DFT results

Calculations on S_{i} migration in Rh1 Si1 in Pnma (via a kick-out step in which S replaces a lattice Si atom) with r2SCAN+rVV10 on rescaled r2SCAN geometries (remark: not checked against measurements) yield a migration barrier for diffusion in three dimensions (without zero-point energy) of 1.46 eV and a migration barrier for diffusion in three dimensions (with zero-point energy from r2SCAN) of 1.42 eV.
With hybrid DFT (HSE06), we obtain for boron in an interstitial position in YAG (Y3Al5O12) in Ia-3d (remark: this charge state isn't settled) a distance from the B atom to its nearest neighbour, O (charge -2) of 1.48 Å and a distance from the B atom to its nearest neighbour, O (charge -3) of 1.54 Å.
Calculations on a 5-atom Rh cluster on bare hexagonal La2O3(0001) (no chemical reaction with the support) with r2SCAN+rVV10 (remark: this method missed its lab check) yield an energy of the heaped or upright form less the flat-lying form of -0.39 eV.
Calculations on an M-phase (P21/c) ZrO2 (111) film with 6 layers of metal ions and vacuum on both sides (bare, doped with 1 Al for Zr and 1 interstitial H per 49 Å² cell, dopants in the middle layers) with r2SCAN+rVV10 (remark: not checked against measurements) yield a solution energy (taking up corundum and H2O and giving off monoclinic ZrO2) of 0.995 eV per Al and a magnitude of the change on doping in the vacuum-level step of 0.17 eV.
With r2SCAN-D4/SMD//B3LYP-D4, we obtain for Si-Si bond cleavage in Si(OH)3-Si(SiH3)3 (a cluster model of silicon) by F⁻ in aqueous solution (3 additional explicit water molecules, 1 M etchant, associative mechanism) (remark: this method missed its lab check) a Gibbs energy of the reactant complex relative to the separated reactants (25 °C) of 4.8 kJ/mol, a Gibbs energy of the first transition state relative to the separated reactants (Si-F forms, 25 °C) of 38.6 kJ/mol, a Gibbs energy of the first intermediate relative to the separated reactants (adduct, 25 °C) of 21.0 kJ/mol, a Gibbs energy of the second intermediate relative to the separated reactants (with the bond broken and a new group on the center, 25 °C) of -17.8 kJ/mol, a Gibbs energy of the third transition state relative to the separated reactants (H transfer, 25 °C) of -10.2 kJ/mol and a Gibbs energy of the product complex relative to the separated reactants (25 °C) of -67.7 kJ/mol.
With RPBE, we obtain for a Si dangling bond (backed by one Ge, one O and one Si) near the interface of HfO2/SiO2 on Si0.5Ge0.5(001) strained to Si (0.7 Å into the Si0.5Ge0.5 from interface 1, the upper (001) face of Si0.5Ge0.5 against SiO2, total charge 0, reaction: Si• + NH3 → Si-NH2 + H) (remark: one path at one site in one model; the released atom ends up bonded, not free; not checked against measurements) an energy of the initial state relative to the neutral dangling bond alone and NH3 in the gas of -1.26 eV, an energy of the transition state relative to the neutral dangling bond alone and NH3 in the gas of 1.66 eV and an energy of the final state relative to the neutral dangling bond alone and NH3 in the gas of 0.16 eV.
With hybrid DFT (HSE06), we obtain for O_i in a-In2O3 (at a site where it rests at charge 0 as a peroxide ion, with O bonded to In at 2.20 Å, In at 2.49 Å, In at 2.58 Å, In at 2.65 Å, and O bonded to In at 2.21 Å, In at 2.27 Å, In at 2.31 Å) (remark: a learned potential made the glass; not checked against measurements, and a related check on crystals missed; a single hole may be bound too weakly; one site in one model; a lower form of another sort isn't counted) a transition level below conduction band (0/-1) of -0.10 eV, a transition level below conduction band (-1/-2) of 1.15 eV, a transition level above valence band (0/-1) of 2.02 eV and a transition level above valence band (-1/-2) of 0.77 eV.
Calculations on an F atom (in C4HF6; bonded to C; F-C 1.34 Å; one of 4 alike) of reacted hexafluorobutadiene (turned into C4HF6 (with H from the slab, on Ru)) on Ru(0001) with one fcc-bound H atom per top-layer Ru atom (at a coverage of 0.99/nm²) with r2SCAN ΔSCF on r2SCAN+rVV10 geometries (remark: not checked against measurements; other products may be lower) yield a core-level F 1s binding-energy shift (relative to F bonded to C in gaseous C4F6, a weighted mean over 6 such atoms, after adding the adsorbate-free surface's work function) of -2.21 eV, an initial-state part of the F 1s shift (relative to F bonded to C in gaseous C4F6, a weighted mean over 6 such atoms, after adding the adsorbate-free surface's work function) of -0.61 eV and a final-state (screening) part of the F 1s shift (relative to F bonded to C in gaseous C4F6, a weighted mean over 6 such atoms, after adding the adsorbate-free surface's work function) of -1.60 eV.
With RPBE//rev-vdW-DF2, we obtain for the reaction ScCp2Cl* → Sc(cyclo[CCHCHCHCH])CpCl* + H* on Sc/Si-terminated ScSi(010) (axes c < a < b) (remark: this method puts whole depositions too far uphill) a reaction energy (each species adsorbed separately) of -0.43 eV.
Calculations on MoO2Cl2 on GaN(0001) whose topmost Ga atoms carry H at 75% occupancy (adsorbed as the whole molecule, 0.95 per square nanometre) with RPBE-D3//r2SCAN+rVV10 (remark: not checked against measurements; the slab has an unscreened polarization field; at best metastable, as a reacted form is lower in r2SCAN+rVV10; a bond of the surface opens) yield an adsorption energy (negative if bound) of -1.45 eV.
With r2SCAN+rVV10//rev-vdW-DF2, we obtain for SiH3N(CH3)2 adsorbed on Si-terminated tetragonal WSi2(112) precovered with 4.0 N(CH3)2 per nm² (1.24 nm² cell) (remark: the same calculation in rev-vdW-DF2 missed its lab check on clean surfaces; it binds differently on the clean surface) a change in adsorption energy from the clean surface (positive if weaker) of 1.02 eV.
With ωB97X-D3(BJ), we obtain for the gas-phase abstraction Ni(tmeda)Cl2 + O → Ni(CH3N(CH2)CH2CH2N(CH3)CH3)Cl2 + OH (tmeda: tetramethylethylenediamine) (remark: spin-contaminated) a reaction entropy at 298 K and 1 bar of 23.0 J/(mol K) and a zero-point contribution to the reaction enthalpy of -10.9 kJ/mol.
With HSE06 on r2SCAN+rVV10 geometries, we obtain for polar orthorhombic ZrO2 (space group 29) with cation-site Mg at 6.25% and compensating O vacancies on 3.12% of the O sublattice ((001) film, 0% biaxial strain, Zr30Mg2O62 SQS cell, homogeneous polarization switching with polar and spacer layers interchanged) (remark: the polar phase is strongly distorted) a theoretical band gap (at the transition state) of 5.2 eV.
Calculations on the pre-reactive complex for the protonolysis reaction HfCl4 + CH3SH → Hf(CH3S)Cl3 + HCl in the gas phase (calculated as a singlet) with ωB97X-D3(BJ) yield a Hf-Cl distance (bond that the reaction breaks) of 2.35 Å, a Hf-Cl Mayer bond order (bond that the reaction breaks) of 1.09, a H-S distance (bond that the reaction breaks) of 1.34 Å, a H-S Mayer bond order (bond that the reaction breaks) of 0.94, a Hf-S distance (bond that the reaction forms) of 2.77 Å and a Hf-S Mayer bond order (bond that the reaction forms) of 0.43.
Calculations on Ir in place of one Si atom 2.7 Å below the Si-terminated hexagonal MoSi2(10-11) surface with rev-vdW-DF2 yield a height of Ir above the clean surface's top atoms of -2.54 Å, a displacement of Ir from the lattice site of 0.21 Å, a distance from Ir to the nearest Si of 2.52 Å, a distance from Ir to the nearest Mo of 2.58 Å, a Bader charge of Ir of -1.16 e and a largest displacement of a host atom of 0.25 Å.
With r2SCAN+rVV10, we obtain for layered hexagonal Al0.67Sc0.33N alloyed with Ca and Ti (2.08% and 2.08% of the cation sublattice, respectively), flat layers imposed (cell and ions relaxed to zero stress, single Al30Sc16TiCaN48 SQS cell) an effective coordination number of Al of 4.6, a mean bond length of Al of 1.979 Å, an effective coordination number of Sc of 4.9, a mean bond length of Sc of 2.114 Å, an effective coordination number of Ca of 4.9 and a mean bond length of Ca of 2.255 Å.
Calculations on an N atom (in CH5GaN; bonded to 2 H and Ga; accepting an H bond from O) of the adsorbed product of the step O-GaMe2* + NH3 → O-GaMe(NH2)* + CH4 (earlier: GaMe3 binds at O-H and loses Me as CH4) on hydroxylated α-cristobalite SiO2(101) (single silanols, 4.9 OH/nm²) (at a coverage of 0.61/nm²) with HSE06 ΔSCF on r2SCAN+rVV10 geometries (remark: not checked against measurements; the product may have lower forms) yield a core-level N 1s binding-energy shift (relative to N bonded to 3 H in gaseous NH3) of -1.03 eV.
Calculations on Sn on Hf's site next to interstitial Cu in monoclinic HfO2 in P21/c (charge 0, spin 1/2, about C1 symmetry, nucleus: O with 3 Hf at 2.12 to 2.26 Å and 1 Sn at 2.21 Å, 2.21 Å from the atom with the most spin) with r2SCAN on HSE06 geometries (remark: this charge is never the stable one; in a test radical the isotropic part was over 25% off the all-electron value) yield an isotropic ¹⁷O hyperfine coupling a of -57.0 MHz and an axial ¹⁷O hyperfine coupling b (A∥ = a + 2b) of -6.65 MHz.
Calculations on sodium at the aluminum position in α-Al2O3 in R-3c (charge +1, spin 3/2, about C3 symmetry, nucleus: Al with 6 O at 1.81 to 2.03 Å, 1.88 Å from the atom with the most spin, mean of 3 alike) with hybrid DFT (HSE06) (remark: the ground state is unsure) yield a quadrupole coupling eQVzz/h of ²⁷Al of -5.10 MHz, a field-gradient asymmetry η of 0.78, a net spin on the atom (in its Voronoi cell) of -0.007 electrons, a net s spin on the atom (in its PAW sphere) of -0.003 electrons, a net p spin on the atom (in its PAW sphere) of -0.004 electrons and a net d spin on the atom (in its PAW sphere) of -0.001 electrons.
With DD-PBE0, we obtain for interstitial O in amorphous In-Ga-Zn oxide (In:Ga:Zn = 1:3:2) (at a site where it rests at charge 0 as a peroxide ion, with O bonded to Ga at 1.94 Å, Ga at 2.12 Å, and O bonded to Zn at 2.02 Å, Ga at 2.16 Å, Zn at 2.19 Å) (remark: a learned potential made the glass; not checked against measurements, and a related check on crystals missed; a single hole may be bound too weakly; one site in one model; a lower form of another sort isn't counted) a transition level below conduction band (0/-1) of 1.90 eV, a transition level below conduction band (-1/-2) of 2.50 eV, a transition level above valence band (0/-1) of 2.02 eV and a transition level above valence band (-1/-2) of 1.42 eV.
Calculations on vanadium (V, which isn't a vacancy) on Zr's site in monoclinic ZrO2 in P21/c (charge -2, spin 3/2, about C1 symmetry, nucleus: V with 6 O at 2.05 to 2.30 Å, part of the defect and with the most spin) with r2SCAN on HSE06 geometries (remark: transition-metal guests' couplings missed their lab check; the orbital term is left out, and may be large) yield an isotropic ⁵¹V hyperfine coupling a of -116 MHz and an axial ⁵¹V hyperfine coupling b (A∥ = a + 2b) of 4.17 MHz.
With r2SCAN on HSE06 geometries, we obtain for magnesium on a lattice site paired with nitrogen on a lattice site in diamond (C) (charge 0, spin 1/2, about Cs symmetry, nucleus: C with 3 C at 1.48 to 1.49 Å and 1 Mg at 1.87 Å, with the most spin) a net spin on the atom (in its Voronoi cell) of 0.436 electrons.
Calculations on the reaction Ti(CH3COO)3* + CH3COOH(g) → Ti(CH3COO)4* + H* (on O) at a top Ti atom (originally bonded to 5 O) on bare anatase TiO2 (101) slab (lateral cell area of 1.55 nm²) with r2SCAN+rVV10 (remark: not checked against measurements; a state may be metastable; the last uptake includes an O atom's return to its site) yield a reaction energy of the ligand's uptake of -1.10 eV.
With DFT (r2SCAN), we obtain for a Ga atom (bonded to 4 O; 2.94 Å from the defect) at an O vacancy holding two H (charge +2; as one H on metal and a hydroxyl; the missing O was bonded to 3 Ga; nearest metals Ga at 1.8 Å, Ga at 1.9 Å, Ga at 2.3 Å, Ga at 3.0 Å and Ga at 3.7 Å) in Ga2O3 in the amorphous state (remark: not checked against measurements; a learned potential made the glass; without the cell's charged background, about 0.2 eV higher per unit of positive charge; with the core hole its sign may differ) an initial-state Ga 1s binding-energy shift (relative to its element's mean in the defect-free film) of 0.41 eV and an initial-state Ga 1s binding-energy shift (relative to the same atom without the defect) of 0.49 eV.
With LAK on r2SCAN geometries, we obtain for an O atom (bonded to 2 Ga and 1 Zn; 3.88 Å from the defect) at an O vacancy holding one H (charge -1; as H on metal; the missing O was bonded to 1 Ga and 3 Zn; nearest metals Zn at 1.7 Å, Zn at 1.9 Å, Ga at 2.2 Å, Zn at 2.6 Å and Ga at 3.2 Å) in amorphous Ga-Zn-O with Ga:Zn = 1:1 (remark: such values missed their lab check; a learned potential made the glass; metals trap two of the electrons) a quadrupole coupling C_Q of ¹⁷O of -3.69 MHz.
With TASK on r2SCAN geometries, we obtain for bulk AlN (P63mc) in which germanium occupies 6.25% of the aluminum positions (impurity density 3.0×10²¹ cm⁻³) (periodic dopants in charge state q = 0, undoped lattice parameters from r2SCAN, w/o SOC) (remark: not checked against measurements; its carriers are neither clearly free nor bound) a theoretical mean energy of the minority-spin impurity band in the gap (above the valence band edge) of 5.62 eV, a theoretical bottom of the minority-spin impurity band in the gap (above the valence band edge) of 4.57 eV, a theoretical top of the minority-spin impurity band in the gap (above the valence band edge) of 6.23 eV, a filling of the minority-spin impurity band in the gap of 20 %, a share on Ge of the minority-spin impurity band in the gap of 38 % and a share on Ge's neighbors of the minority-spin impurity band in the gap of 49 %.
With DFT (r2SCAN), we obtain for Ti-substituted Pbca HfO2 (antipolar orthorhombic), Ti/(all cations) = 12.5% (Hf28Ti4O64 SQS supercell, one configuration, matched to the polar phase's (001) plane at 0% biaxial strain, own lowest-energy orientation) (remark: not checked against measurements) a shortest edge of the pseudocubic cell of 4.990 Å, a middle edge of the pseudocubic cell of 5.013 Å and a longest edge of the pseudocubic cell of 5.239 Å.
With DFT (LDA), we obtain for perovskite-type SrZrO3 with 2 Gd and 1 vacancy, both on the Sr sublattice, per 8 formula units (most stable configuration found, fully relaxed, Pm symmetry, pseudocubic a ≤ b ≤ c, clamped single-domain values at 0 K) (remark: not checked against measurements) a permittivity between fields of ±1 MV/cm (along a) of 29.1, a polarization induced by 1 MV/cm (along a, in the stiffer sense) of 2.47 μC/cm², an energy density stored at 1 MV/cm (along a, in the stiffer sense) of 1.23 J/cm³, a polarization induced by 1 MV/cm (along a, in the softer sense) of 2.51 μC/cm² and an energy density stored at 1 MV/cm (along a, in the softer sense) of 1.25 J/cm³.
Calculations on a Ga atom (bonded to 1 H at 1.88 Å and 4 N at 1.97 to 2.02 Å; bonded to the added H; 3.9 Å into the Al0.25Ga0.75N from the interface at the N face (000-1) of Al0.25Ga0.75N) at interstitial H (charge -1; 4.5 Å into the Al0.25Ga0.75N from the interface at the N face (000-1) of Al0.25Ga0.75N) in a stack of polar-oriented Al0.25Ga0.75N with SiO2 overlayers with HSE06 ΔSCF (remark: atoms' shifts narrowly missed their lab check; one small model of the interface) yield a core-level Ga 2p binding-energy shift (relative to the same atom without the defect) of -0.66 eV.
With r2SCAN+rVV10//rev-vdW-DF2, we obtain for the elementary step CH2C(C)CH2* + * → CH2CC* + CH2* on Al-terminated Ni2Al3(10-11) (remark: the same calculation in rev-vdW-DF2 missed its lab check) an activation barrier from the adsorbed reactant of 1.65 eV.
With DFT (r2SCAN), we obtain for antipolar o-HfO2 (Pbca) with 6.25% of cation sites occupied by Y and 6.25% by V (cell and ions relaxed to zero stress, single Hf28Y2V2O64 SQS cell) (remark: not checked against measurements) a shortest edge of the pseudocubic cell of 5.003 Å, a middle edge of the pseudocubic cell of 5.066 Å and a longest edge of the pseudocubic cell of 5.222 Å.
Calculations on a near-interface Si dangling bond with three Si back-bonds at HfO2/Si(001) (0.6 Å into the Si from interface 1, the upper (001) face of Si against HfO2, total charge 0, reaction: Si• + HCl → Si-Cl + H) with RPBE (remark: one path at one site in one model; the bonds that change differ from those named; the released atom ends up bonded, not free; not checked against measurements) yield a reaction energy (final less initial state) of -1.21 eV.